DFT results

According to DFT-r2SCAN, MgRu3B4 [Cmcm] has a ruthenium 4d occupation number per atom of 7.2, a Ru 4d-band center vs. E_F (occupied states) of -3.31 eV, a boron 2p occupation number per atom of 2.4 and a B 2p-band center vs. E_F (occupied states) of -4.53 eV.